the gas-phase dissociative ionization e⁻ + RuCpH(CO)2 → RuCpH(CO) + CO⁺ + 2 e⁻ | ωB97M-V//ωB97X-D3(BJ) (remark: not checked against measurements) | thermochemical reaction threshold ΔE(0 K) 16.52 eV
gas-phase DEA reaction MoO2I + e⁻ → MoOI + O⁻ | r2SCAN-D4//ωB97X-D3(BJ) (remark: not checked against measurements) | thermochemical reaction threshold ΔE(0 K) 4.98 eV